First-principles data

With RS-DDH, we obtain for CaB2Te4 in I4/m a theoretical band-gap energy of 1.3 eV.
With HSE, we obtain for LiLa2TaO6 in P21/c (at 3 GPa) a theoretical band-gap energy of 5.7 eV.
Calculations on K2HgSiTe4 in I-42m (+1.5% uniaxial strain along [001], other dimensions held) with HSE yield a theoretical band-gap energy of 1.6 eV.
Calculations on CoAu3In2 in Cm with HSE yield a theoretical band-gap energy of 0.0 eV.
With HSE, we obtain for SrMgNiPdSi2 in P2/m a theoretical band-gap energy of 0.0 eV.
Calculations on HfMnSb in P4/nmm (constrained to the TiMnSb lattice) with r²SCAN yield a theoretical band-gap energy of 0.0 eV.
Calculations on NpB2C in R-3m with HISS yield a theoretical band-gap energy of 0.0 eV.
Calculations on Mg2GaVO6 in R3 with GW (G₀W₀@HSE06) yield a theoretical band-gap energy of 4.3 eV.